DFT results

When an In atom (bonded to 5 O at 2.09 to 2.22 Å) (the higher in coupling of 2 such) in a-In-Zn-O (cation ratio In:Zn = 5:1) (sample 6, generated by quenching, no defect introduced) is calculated with r2SCAN with semicore states (remark: such values missed their lab check, which had only other elements; a learned potential made the glass), the quadrupole coupling C_Q of ¹¹⁵In is 275 MHz.
When an In atom (with a share of the trapped electrons; neighbours O at 2.10, 2.14 and 2.22 Å; nearest metal In at 2.98 Å; 3.08 Å from the defect) at interstitial H (charge -1; as a hydroxyl; nearest metals In at 2.6 Å, In at 2.6 Å, In at 2.6 Å, Ga at 2.7 Å and Zn at 2.9 Å) in amorphous In-Ga-Zn oxide (In:Ga:Zn = 5:1:6) is calculated with r²SCAN (remark: such values missed their lab check, which had only other elements; a learned potential made the glass; it may ionize in a larger cell; metals trap two of the electrons, and in HSE06 such forms are almost never as stable as charge +1; includes a lasting rearrangement of the glass; the sign means little, as η is near 1), the quadrupole coupling C_Q of ¹¹⁵In is 225 MHz and the field-gradient asymmetry η is 0.80.